DFT results

the reaction cyclo[C(CH2CH3)CH2CH2CHCH]* → EtCpH* + H* on Al-terminated NiAl(100) (EtCpH: 1-ethylcyclopentadiene) was studied in r²SCAN+rVV10//rev-vdW-DF2 (remark: the same calculation in rev-vdW-DF2 missed its lab check; the barrier may be too low, as DFT didn't follow the whole path), where its transition-state energy relative to the adsorbed reactant equals 0.93 eV.
Within RPBE//rev-vdW-DF2, the dissociation of adsorbed SiH2I2 into adsorbed SiHI2 and H on Ni/Si-terminated NiSi(111) with 6.9 preadsorbed Cl atoms per nm² (in-plane cell area 1.16 nm²) (remark: it may split as it lands; the reactant is unbound in this method, so this means little) is found to have a transition-state energy relative to the adsorbed reactant of 1.69 eV.
the reaction Al(N(CH3)2)2(iPr-amd)* → Al(N(CH3)2)(iPr-amd)* + N(CH3)2* on Al-terminated Ni2Al3(10-11) (iPr-amd: N,N'-diisopropylacetamidinate) was studied in r²SCAN+rVV10//rev-vdW-DF2 (remark: the same calculation in rev-vdW-DF2 missed its lab check), where its transition-state energy relative to the adsorbed reactant equals 0.49 eV and its E_TS relative to the gas-phase reactant equals -2.25 eV.
Within r²SCAN+rVV10//rev-vdW-DF2, the reaction HCOOH* → CHOH* + O* on Ir(111) precovered with 1.9 (MeCp) per nm² (1.61 nm² cell) (remark: the same calculation in rev-vdW-DF2 missed its lab check on clean surfaces' barriers) is found to have a transition-state energy relative to the adsorbed reactant of 0.74 eV and an E_TS − E(separately adsorbed products) of 0.65 eV.
Within rev-vdW-DF2, the reaction SiH2I2* → SiH2I* + I* on Si-terminated CoSi2(111) precovered with 3.4 acac per nm² (1.49 nm² cell, acac: acetylacetonate) (remark: this method missed its lab check on clean surfaces' barriers; the surface itself rearranges; the layer rearranges into a lower form than its reference; the layer has a lower arrangement that the search missed; counts from the reactant's rearranged layer; the top may be too high, as its layer is in a higher form than the reactant's; the barrier may be too low, as DFT didn't follow the whole path; a lower path may have been missed) is found to have a transition-state energy relative to the adsorbed reactant of 0.74 eV.
Within RPBE//rev-vdW-DF2, the reaction RhCp(CO)2* → Rh(cyclo[CCHCHCHCH])(CO)2* + H* on Rh(211) precovered with 7.3 CO per nm² (in-plane cell area 1.78 nm²) (remark: the barrier may be too high, as the path starts above the reactants' lowest state) is found to have a transition-state energy relative to the adsorbed reactant of 1.02 eV and an E_TS relative to the gas-phase reactant of 0.84 eV.
the decomposition of chemisorbed or physisorbed HCO to surface-bound CH and O on Al/Ru-terminated RuAl(110) was studied in rev-vdW-DF2 (remark: this method missed its lab check), where its transition-state energy relative to the adsorbed reactant equals 0.51 eV.
Within rev-vdW-DF2, the reaction AlH3(N(CH3)3)* → AlH2(N(CH3)3)* + H* on Al-terminated γ-TiAl(110) precovered with 17.5 Al per nm² (in-plane cell area 1.37 nm²) (remark: this method missed its lab check on clean surfaces' barriers) is found to have a transition-state energy relative to the adsorbed reactant of 0.35 eV, an E_TS relative to the gas-phase reactant of -0.97 eV and a TS energy shift, covered minus clean surface, gas-referenced of 0.71 eV.